| Formula | Space group | System | Theory | Gravimetric capacity when filled with Li [mAh/g] |
|---|---|---|---|---|
| Nb4O5 | Cmmm | element: Li | r2SCAN | 115 |
| Nb7O8 | Cmmm | element: Li | derived from the filling of voids (a learned potential's choice of filling) | 68 |
| V4O5 | I4/m | element: Li | derived from the filling of voids (a learned potential's choice of filling) | 92 |
| YV4O8 | P21/c | element: Li | derived from the filling of voids (a learned potential's choice of filling) | 63 |